DFT results

- B20 MnSi (space group P213), (001) surface, 4.5 Å film: PBEsol surface energy 2.4 J/m²
- ordered In0.6Ga0.4P0.4As0.6(11-20) slab (space group R3m), film thickness 6.2 Å: PBEsol surface energy 0.6 J/m²
- Pb4CdSTe4(11-20) slab (space group R3m), film thickness 8.8 Å: PBEsol surface energy 0.3 J/m²
- Al5PAs3Sb (space group R3m), (11-20) surface, 8.2 Å film: LAK (remark: doubtful: it includes the strain energy of another functional's geometry) surface energy 0.8 J/m²
- ordered W0.5Mo0.5(100) slab (space group Cmmm), film thickness 9.4 Å: revPBE (remark: doubtful: it includes the strain energy of another functional's geometry) surface energy 3.5 J/m²
- NbWCr2N2(110) slab (space group P4mm), film thickness 8.5 Å: MACE-MPA-0 (machine-learned potential) surface energy 1.7 J/m²
- HfSiSe(100) slab (space group P4/nmm), film thickness 7.2 Å: LDA (remark: doubtful: it includes the strain energy of another functional's geometry) surface energy 1.8 J/m²
- NiZnGaBi(11-20) slab (space group P3m1), film thickness 6.1 Å: LDA surface energy 0.9 J/m²
- WSi3C4 (space group P3m1), (11-20) surface, 7.8 Å film: r2SCAN+SOC (remark: doubtful: it includes the strain energy of another functional's geometry) surface energy 2.5 J/m²
- orthorhombic NiGe(100) slab (space group Pnma), film thickness 8.0 Å: PBEsol surface energy 2.0 J/m²
- GaInAsSb (space group R3m), (11-20) surface, 4.3 Å film: PBEsol surface energy 0.5 J/m²
- InGaS3(010) slab (space group Cm), film thickness 3.8 Å: PBE surface energy 0.3 J/m²
- HfTaC2 (space group R-3m), (10-10) surface, 4.6 Å film: SevenNet-l3i5 (machine-learned potential) surface energy 3.6 J/m²
- Ga2AlAs3(010) slab (space group Imm2), film thickness 12.1 Å: PBE+D3 (remark: doubtful: it includes the strain energy of another functional's geometry) surface energy 0.8 J/m²
- Co2GaAl (space group P4/mmm), (110) surface, 10.1 Å film: PBE surface energy 1.8 J/m²
- ordered Zr0.5Ti0.5N(10-10) slab (space group R-3m), film thickness 4.5 Å: PET-OMAD-S (machine-learned potential) surface energy 3.0 J/m²
- Ge5S2Te3 (space group Cm), (010) surface, 8.0 Å film: PBEsol surface energy 0.3 J/m²
- PbSnTe2 (space group C2/m), (010) surface, 11.5 Å film: PBE surface energy 0.3 J/m²
- ThCu2Si2 (space group I4/mmm), (100) surface, 6.1 Å film: PET-MAD-S 1.6 (machine-learned potential) surface energy 1.7 J/m²
- zinc blende CdSe(110) slab (space group F-43m), film thickness 10.9 Å: Stillinger-Weber (force field) surface energy 0.8 J/m²
- CaFe2P2(100) slab (space group I4/mmm), film thickness 7.6 Å: MACE-MPA-0 (machine-learned potential) surface energy 1.7 J/m²
- NiSb2 (space group Pnnm), (010) surface, 12.7 Å film: r2SCAN (remark: doubtful: it includes the strain energy of another functional's geometry) surface energy 0.8 J/m²
- ordered ZrSi0.5Ge0.5(100) slab (space group Pmn2_1), film thickness 7.6 Å: PBEsol surface energy 1.9 J/m²
- marcasite-type RuAs2(100) slab (space group Pnnm), film thickness 13.6 Å: PBE (remark: doubtful: it includes the strain energy of another functional's geometry) surface energy 2.0 J/m²